Task: estimate the DFT-r2SCAN result for Na3La3Sn2S8 [R3m].
Answer: D<sub>calc</sub> 3.96 g/cm3, signed distance to the hull of all other phases (positive above) 10 meV/atom and E<sub>coh</sub> per atom 4.53 eV/atom

Task: estimate the DFT-r2SCAN result for Sr2SiP4 [I-42d].
Answer: D<sub>calc</sub> 3.24 g/cm3, signed distance to the hull of all other phases (positive above) -1 meV/atom and E<sub>coh</sub> per atom 4.02 eV/atom

Task: estimate the r2SCAN+rVV10 result for NbSCl [R3m, rhombohedral].
Answer: D<sub>calc</sub> 4.58 g/cm3 and E<sub>coh</sub> per atom 5.18 eV/atom

Q: What does DFT-r2SCAN give for Pt<sub>4</sub>SiH<sub>2</sub> [I4/mmm, tetragonal]?
A: The D<sub>calc</sub> is 15.63 g/cm3, the E<sub>coh</sub> per atom is 4.90 eV/atom and the electronic density of states at the Fermi level N(E<sub>F</sub>) is 0.25 per eV per atom.

Q: What does DFT-r2SCAN give for TlRb<sub>3</sub>F<sub>6</sub> [Fm-3m, cubic]?
A: The D<sub>calc</sub> is 4.42 g/cm3, the signed distance to the hull of all other phases (positive above) is 58 meV/atom and the E<sub>coh</sub> per atom is 3.56 eV/atom.

Task: estimate the DFT-r2SCAN result for Mg2Pd4PbSi [R-3m].
Answer: D<sub>calc</sub> 9.03 g/cm3, signed distance to the hull of all other phases (positive above) 73 meV/atom, E<sub>coh</sub> per atom 3.97 eV/atom and electronic density of states at the Fermi level N(E<sub>F</sub>) 0.31 per eV per atom

Q: What does DFT-r2SCAN give for Y(CO<sub>3</sub>)(OH) [Amm2, orthorhombic]?
A: The D<sub>calc</sub> is 3.02 g/cm3 and the E<sub>coh</sub> per atom is 5.91 eV/atom.

Task: estimate the DFT-r2SCAN result for InNbTi [P6<sub>3</sub>/mmc, hexagonal].
Answer: D<sub>calc</sub> 7.67 g/cm3, signed distance to the hull of all other phases (positive above) -7 meV/atom and electronic density of states at the Fermi level N(E<sub>F</sub>) 0.48 per eV per atom